First-principles data

| Crystal | Symmetry | System | Method | Remark | Result |
|---|---|---|---|---|---|
| (1 0 0)-oriented Cs2RhF4Cl2 surface | I4/mmm, No. 139 | 6.9 Å film | r2SCAN | - | maximum site-projected spin moment 0.655 μB |
| Sr4AuZn3 | Pmm2, No. 25 | - | OFR2 | - | electronic DOS in a window of about ±0.4 eV centered on the Fermi energy 0.796 states/eV per atom |
| VNbMo2O10 | P4mm, No. 99 | neutral native O interstitial, 28-atom cell, from the pure elements | PBEsol | - | E_form -0.43 eV |
| VMo2TaS8 | Pmm2, No. 25 | Mo-site Cr (site 2 of 2), 1 in 4 | rVV10 | - | substitutional energy 0.72 eV |
| MgZn7SeTe7 | Pmm2, No. 25 | - | PET-OMat-S (machine-learned potential) | - | polycrystalline shear modulus in the Voigt-Reuss-Hill approximation 19.11 GPa; polycrystalline Young's modulus (Hill) 49.86 GPa; maximum phonon frequency at Γ (simulation cell) 268.1 cm^-1; enthalpy of mixing ΔH_mix from the Pmm2 end members Mg8SeTe7 and Zn8SeTe7 -8.784 meV/atom; isotropic Poisson ratio (VRH) 0.304; polycrystalline P-wave velocity 3.632 km s⁻¹ |
| (0 0 1)-oriented ordered Sc0.8Ga0.2N surface | Immm, No. 71 | 7.8 Å film | r2SCAN | - | E_vac − E_CBM 2.61 eV |
| TiTa2Ge3Si3 | C2 | (001) surface, 13.3 Å film | LDA | - | work function 4.51 eV |
| Mn2Ag2AlS6 | C2/m | (110) surface, 9.7 Å film | HSEsol | - | ionization energy 6.09 eV |
| CsKTi2O12I2 | C2 | - | PBEsol | - | E_f -1.67 eV/atom |
| In3P2As | C2, No. 5 | - | r2SCAN | - | m_h* (harmonic average over directions) 0.121 m0 |
| Ru5Ni2Pt | Cm, No. 8 | - | SOGGA11 | - | electronic DOS in a window of about ±0.4 eV centered on the Fermi energy 1.300 states/eV per atom |
| Zn3CdHg6S2Te8 | Cm | - | r2SCAN | doubtful: the cell and its end members may not have kept one structure | enthalpy of mixing ΔH_mix from the R3m end members Cd2Hg3STe4 and Zn2Hg3STe4 -13.75 meV/atom |
| BaSb2O6 | P-31m, No. 162 | - | DD-RSH-CAM | - | calculated E_g 6.62 eV |
| Si6CGe5 | C222, No. 21 | Si-site Al (next to 1 C), 1 in 12 | HSE06 | doubtful | substitutional energy 0.15 eV |
| MgYPd2 | P4/mmm, No. 123 | Mg-site Sn, 1 in 8 | PET-OMAD-S (machine-learned potential) | - | substitutional energy 0.10 eV |
| HfSnTaSe6 | R3, No. 146 | - | SCAN+rVV10 | - | calculated E_g 0.00 eV |